{"formula": "m-zirconium oxide", "case": "Au substituting for Zr, charge +2, spin 1/2, about C1 symmetry, nucleus: O with 3 Zr at 2.17 to 2.24 Å, with the most spin", "xc": "PBEsol on HSE06 geometries", "¹⁷O Fermi contact term [MHz]": -22.9, "anisotropic ¹⁷O hyperfine coupling constant b (A∥ = a + 2b) [MHz]": -83.2, "e²qQ/h for ¹⁷O [MHz]": -7.96, "N↑ − N↓ in the atom's Voronoi cell [electrons]": 0.553}